N vacancy near the interface of SiO$_2$ on the polar faces of GaN, 5.9 Å into the GaN from interface 2, the N face, (000-1), of GaN against SiO2, at a site bonded to 4 Ga
functional: DFT-r2SCAN
remark: one site in one model; one charge is only metastable; not converged with the cell's size; an unsure charge correction; the same calculation in HSE06 missed its lab check
(+3/+2) charge transition level above the VBM of GaN: -0.01 eV
(+3/+1) charge transition level above the VBM of GaN: -0.06 eV

N vacancy with added H near the interface of pseudomorphic Al0.25Ga0.75N on GaN(0001), 1.6 Å into the GaN from interface 1, the Ga face, (0001), of GaN against Al0.25Ga0.75N
functional: DFT-r2SCAN
remark: one site in one model; the passivant doesn't stay bonded at the defect; the same calculation in HSE06 missed its lab check
(+2/0) charge transition level above the VBM of GaN: 1.68 eV

near-interface N dangling bond back-bonded to two Si for Si$_3$N$_4$ on polar GaN faces, 3.4 Å into the amorphous Si3N4 from interface 2, the N face, (000-1), of GaN against Si3N4
functional: HISS
remark: one site in one model; the defect moves or rebonds away from this site; the same calculation in HSE06 missed its lab check
(+1/0) charge transition level above the VBM of GaN: 1.54 eV

Ga vacancy near the interface of Al2O3 on GaN(0001), 0.8 Å into the GaN from interface 1, the Ga face, (0001), of GaN against Al2O3, at a site bonded to 3 N + 1 O
functional: DFT-r2SCAN
remark: one site in one model; a metastable level in HSE06; the defect moves or rebonds away from this site; includes a wider rearrangement of the stack; not converged with the cell's size; the same calculation in HSE06 missed its lab check
(+2/+1) charge transition level above the VBM of GaN: 1.44 eV
(+2/-1) charge transition level above the VBM of GaN: 1.02 eV

N DB with three Ga back bonds near the HfO₂/(0001) GaN interface, 1.3 Å inside GaN from interface 2, HfO₂/GaN on the (0001̄) N face
functional: HISS
remark: one site in one model; a metastable level in HSE06; the defect moves or rebonds away from this site; the same calculation in HSE06 failed its lab check on Si and SiC
(+1/0) charge transition level above the VBM of GaN: 1.72 eV